[BEEF-vdW] NbTi4C4 (space group I4/m, No. 87), Si dopant on a C site, 1 out of 16 (remark: doubtful: it includes the strain energy of another functional's geometry): ΔE_sub = 3.10 eV
[r2SCAN] Zn2PdBa (space group R3m, No. 160), Hg dopant on a Zn site (site 2 of 2), 1 out of 16: ΔE_sub = -0.07 eV
[PET-MAD-S 1.6 (machine-learned potential)] MoTa6 (space group I4/mmm, No. 139), vanadium dopant on a Ta site (site 2 of 3), 1 out of 30: ΔE_sub = -0.01 eV
[r²SCAN+rVV10] Mo3TiSe4Te4 (space group P3m1, No. 156), Bi dopant on a Se site (site 2 of 4), 1 out of 12: ΔE_sub = 1.82 eV
[HSE06] AlPt3Y2Ge4 (space group P-4m2, No. 115), In dopant on a Ge site (site 3 of 3), 1 out of 16: ΔE_sub = 1.08 eV
[PBEsol] Sc5Ge3 (space group P63/mcm, No. 193), Sb dopant on a Sc site (8-fold site), 1 out of 20: ΔE_sub = 2.02 eV
[BEEF-vdW] Pd3S (space group Cmcm), Br substituting for S, 1 in 8 (remark: doubtful: it includes the strain energy of another functional's geometry): ΔE_sub = 1.57 eV
[PBEsol+D3] SnSi3C2Ge2 (space group P3m1, No. 156), Bi dopant on a Si site (next to 3 C and 1 Ge), 1 out of 12 (remark: doubtful: it includes the strain energy of another functional's geometry): ΔE_sub = 0.45 eV
[PET-OMat-S (machine-learned potential)] In7P4As2Sb (space group Imm2, No. 44), Mg dopant on an In site (site 6 of 7), 1 out of 14: ΔE_sub = -0.18 eV
[PBEsol] NiPtFe2 (space group I4/mmm, No. 139), Ru dopant on a Fe site, 1 out of 16: ΔE_sub = 0.64 eV
[r2SCAN] ZnCdGe2As4 (space group I-4, No. 82), Ga dopant on a Ge site (site 2 of 2), 1 out of 8: ΔE_sub = -0.22 eV
[PBEsol] Zr2PtNi2 (space group P4/mbm), Pd substituting for Pt, 1 in 6: ΔE_sub = 0.67 eV
[PET-OMAD-S (machine-learned potential)] SnHgCu2Te4 (space group I-42m, No. 121), Ge dopant on a Te site, 1 out of 16: ΔE_sub = 1.09 eV
[vdW-DF-C09] Zn5CuIr2 (space group I4/mmm, No. 139), Rh dopant on an Ir site, 1 out of 8 (remark: doubtful: it includes the strain energy of another functional's geometry): ΔE_sub = -0.49 eV
[SevenNet-l3i5 (machine-learned potential)] In3Sc2YN6 (space group Pmmm, No. 47), C dopant on a N site (next to 2 In and 4 Sc), 1 out of 12: ΔE_sub = 2.59 eV
[vdW-DF2] Y4C5 (space group Pbam), B substituting for C (site 1 of 3), 1 in 20 (remark: doubtful: it includes the strain energy of another functional's geometry): ΔE_sub = 1.10 eV